Simulation summary

PBEsol ΔSCF on r2SCAN+rVV10 geometries run on bare Rh(111), surface Rh atom (bonded to 9 Rh, and to C and Al of the adsorbate; 0.2 Å above the adsorbate-free surface's top heavy atom) beside intact adsorbed AlMe2(OiPr), coverage 1.01 per nm² (remark: its lab check passed, but had no case like this; partly dissociated, with a bond stretched by over 18%; at best metastable, as a reacted form is lower) finished: binding energy of the Rh 3d5/2 photoemission line (zero at the Fermi level, calibrated using one measured line) = 307.11 eV, ΔBE(Rh 3d5/2) vs. the substrate peak = -0.11 eV